When the band of the antisymmetric Al-C stretch of CH3 bonded to Al (the lower in wavenumber of 2 such; 2 modes per cell) at the reacting site after the step O-SiMe3* + Al2Me6 → O-Al2Me5* + SiMe4 (earlier: SiMe3(NMe2) binds at O-H and loses NMe2 as HNMe2) on hydroxylated (0001) surface of α-Al₂O₃ at a bridging OH coverage of 15.3 nm⁻² (1.4 nm² per periodic cell) is calculated with r²SCAN+rVV10 (remark: the product may have lower forms), the mean length of the stretching bonds is 2.001 Å and the Cartesian force constant between the bond's two atoms (along the bond) is 9.7 eV/Å².
We ran LAK on r²SCAN geometries on an In atom (bonded to 6 O at 2.10 to 2.25 Å) in amorphous In-Ga-O with In:Ga = 1:2 (pristine, quenched model 8) (remark: such values missed their lab check, which had only other elements; a learned potential made the glass) and found that its quadrupole coupling C_Q of ¹¹⁵In is 166 MHz.
When H atom transfer from adsorbed CHC to the Al-terminated Ni₂Al₃(101̄1) surface, leaving C2* is calculated with optB88-vdW//rev-vdW-DF2 (remark: the same calculation in rev-vdW-DF2 missed its lab check), the activation barrier from the adsorbed reactant is 0.98 eV.
When an O atom (bonded to 2 In and 1 Zn; 3.30 Å from the defect) at interstitial H (charge +1; as a hydroxyl; nearest metals In at 2.7 Å, In at 2.8 Å, Zn at 2.8 Å, In at 2.9 Å and In at 3.1 Å) in amorphous In-Zn-O with In:Zn = 2:1 is calculated with HSE06 on r²SCAN geometries (remark: such values missed their lab check; a learned potential made the glass), the quadrupole coupling C_Q of ¹⁷O is 4.84 MHz.
We ran rev-vdW-DF2//r²SCAN+rVV10 on the etch step (*N)2SiF2 + PF3(g) → (*N)SiF3 + *N(PF2) (PF3 breaking the Si-N back bond; once the site has reacted with 1 HF; the site also has a dative bond to *NH2) on NH₂/NH-terminated β-Si₃N₄(0001) (6.0 NH₂/nm², 6.0 NH/nm²) (A_cell = 1.50 nm²) (remark: r2SCAN+rVV10 missed its lab check on barriers; other bonds change too) and found that its activation barrier (from the adsorbed state) is 2.19 eV, its transition-state energy (relative to the separated reactants) is 1.80 eV and its reverse barrier (from an intermediate) is 1.35 eV.
We ran r²SCAN + one-dimensional multiphonon theory with HSE06 coupling on a selenium-for-oxygen substitution (SeO) in β-gallium sesquioxide (O site with 3 Ga ligands, mean bond length 1.91 Å, net spin moment 1 μB when the charge is +1 and 0 μB when it is 0) (remark: one charge is never the lowest (negative U); the host also self-traps holes; such values missed their lab check badly, and real capture can be far faster) and found that its direct multiphonon capture cross-section at 300 K (hole capture at charge 0) is 8.5e-15 cm².
We ran PBEsol on r²SCAN geometries on iron diffusion by exchange with a vacancy in vanadium(III) nitride [P6̄m2, #187] (occupying the V lattice site, associated with a missing V atom) and found that its magnetic moment of Fe (at the transition state) is 1.78 μB.
We ran ωB97X-D3(BJ) on the PtF₆ + SiH₂Cl₂ → PtClF₅ + SiH₂ClF TS (ligand exchange, gas phase) (triplet PES, step 1/2) and found that its magnitude of the imaginary frequency is 145 cm-1, its total Hirshfeld charge on the first reactant's atoms is -0.31 e and its net spin population on the first reactant's atoms is 1.00.
We ran HSE06 on the scandium–vacancy complex (ScHf–VO) in ferroelectric orthorhombic hafnium(IV) oxide (ground-state structure at each charge state q) (remark: not checked against measurements) and found that its relaxation volume (charge +1, Fermi level at the valence band top) is 0.3 Å³, its relaxation volume (charge +1, Fermi level at the conduction band bottom) is 1.8 Å³, its slope of the formation energy with tensile biaxial strain in the (001) plane (charge +1, Fermi level at the valence band top) is 44 meV/% and its slope of the formation energy with tensile strain under uniaxial stress along [100] (charge +1, Fermi level at the valence band top) is 9 meV/%.
When the reaction Ni(CH2CHCH2)(Cp)* → Ni(cyclo[CCHCHCHCH])(CH2CHCH2)* + H* on Si-terminated NiSi2(111) precovered with 2.6 N(CH3)2 per nm² (1.15 nm² cell) is calculated with harmonic transition-state theory on RPBE//rev-vdW-DF2 (remark: may be too fast, as any rise to the separated fragments isn't counted), the log10 of the reaction probability per collision from the gas (300 °C, if the layer doesn't block it) is -23.9.
When a Ga atom (bonded to 4 O at 1.83 to 1.92 Å) (the higher in coupling of 2 such) in amorphous Ga-Zn-O with Ga:Zn = 1:1 (pristine, quenched model 5) is calculated with LAK on r²SCAN geometries (remark: such values missed their lab check; a learned potential made the glass), the quadrupole coupling C_Q of ⁷¹Ga is 24.0 MHz.
When the Σ51 (551)[1-10] symmetric tilt grain boundary in fcc Cu (pulled along its normal at 0 K with the lateral lattice held, 48-site bicrystal 2.5 Å across at its narrowest with boundaries 12 Å apart, 450 eV cutoff, strain counted from the clean bicrystal's length) is calculated with r²SCAN (remark: a rearranged structure's, as its atoms slid first), the distance between the Cu-Cu neighbours that the load stretches most (at the highest stress) is 3.80 Å, the radius of the largest void, to the nearest nucleus (at the highest stress) is 2.2 Å and the largest lateral slip between neighbouring atoms (at the highest stress) is 1.1 Å.
When the reaction O-H* + O-Pd(acac)* → (O)2Pd* + Hacac (later ligand exchange; following O-H* + Pd(acac)2 → O-Pd(acac)* + Hacac; the grafted Pd is bonded to one O and one OH of the surface) on a-SiO₂ slab with a surface OH concentration of 4.1 per nm² (A_cell = 1.45 nm²) is calculated with rev-vdW-DF2//r²SCAN+rVV10 (remark: not checked against measurements; one patch of a glass that a learned potential made; the initial surface has a lower form), the reaction energy (to the separated products, at the best site found) is 2.69 eV.
When a vacuum-separated ZrO₂ (101) slab containing 5 cation planes and constructed from the nonpolar orthorhombic structure (space group Pbcn) (indexed with a = 5.0 Å, b = 5.6 Å, c = 5.2 Å, no adsorbates) is calculated with one-shot HSE06 on r²SCAN+rVV10 orbitals and geometries (remark: not checked against measurements; the Pbcn crystal isn't quite a minimum; it may have no barrier to the lower form; only metastable; the k-mesh can miss a band edge), the electron affinity (from the bulk band edge, face with the higher vacuum level) is 1.02 eV and the electron affinity (from the bulk band edge, face with the lower vacuum level) is 0.65 eV.
When a slab model of the orthorhombic Pca21 HfO₂ (100) surface (free-standing, 6 cation layers) (polar axis [001], bare (1×2) slab, 1 Ca on Hf sites and 1 oxygen vacancy per 51 Å², dopants in the 2nd cation layer) is calculated with PBEsol on r²SCAN+rVV10 geometries (remark: not checked against measurements; includes a move of the O vacancy to the surface), the solution energy (taking up rock-salt CaO and giving off monoclinic HfO2) is 0.425 eV per Ca and the change on doping in the vacuum-level step (face near the dopants minus far face) is -0.17 eV.
When the removal of one surface atom as Co(g) on initially bare CoSi2(111), ending in a Si-Co-Si trilayer, after adsorbing 0.9 S per nm² (1.10 nm² cell) is calculated with r²SCAN+rVV10 (remark: not checked against measurements; an upper bound), the removal energy (at the easiest site found, with any ligands taken from the surface) is 5.62 eV.